According to DFT-r2SCAN, Li4PdPt3H4 (P4/mmm) has an electrical resistivity of a square nanowire 8 nm wide at 300 K (r2SCAN) of 4.8 μΩ·cm. At the r2SCAN+rVV10 level, Rb2Cd3SnAs4 (Cm) shows an average volume per atom of 29 Å^3/atom. At the r2SCAN+rVV10 level, NaCl-type CuBr shows a maximum n⁷p²/(ρv) for Brillouin scattering of 1131 10⁻⁹ m² s/kg, a pressure dependence of the mean index of refraction d⟨n⟩/dP of 12.06 10⁻³ per GPa, a maximum stress-optic coefficient of 50.2 per TPa and a highest AO figure of merit for longitudinal acoustic waves of 43.35 10⁻¹⁵ s³/kg. According to r2SCAN+rVV10, Pb2OSe (Pmmn) has a ρ of 8.35 g/cm^3, a decomposition energy (negative if stable) of 82 meV per atom and a crystal binding energy relative to isolated atoms of 3.83 eV per atom.